Computed values

According to HSE06, Na2CN2 (space group C2/m) has an E_f of -0.49 eV per atom.

At the LC-ωPBE level, NiP2O6 (space group C2/m) (in the NiV2O6 lattice) shows a magnetic moment per atom of 0.22 μ_B/atom.

At the MACE-MPA-0 (machine-learned potential) level, Ti2NiAu (space group P4mm) (-2.4% (100) biaxial strain) shows a strain energy per atom of 8.972 meV/atom and an average of the two in-plane principal stresses (tension taken as positive) of -3.853 GPa.

At the HSE06 level, LiLu2O3H (space group Immm) (in the LiLa2O3H lattice) shows a computed smallest direct gap of 4.227 eV.

According to r²SCAN, Ir10CoNi (space group I4/mmm) has a volume of 13.7 A^3/atom.

At the PET-MAD-S 1.6+D3(BJ) (machine-learned potential) level, Sc2CF2 (space group R-3m) (+0.75% (0001) biaxial strain) shows a frequency of the lowest Γ-point optical mode (negative values denote imaginary frequencies) of 173.3 cm⁻¹.

At the CHGNet 0.3.0+D3(BJ) (machine-learned potential) level, BaPbWO6 (space group P312) shows a bulk modulus K of 79 GPa.

According to AM05, In2Al3As3Sb2 (space group Imm2) has an E_f of -0.19 eV per atom.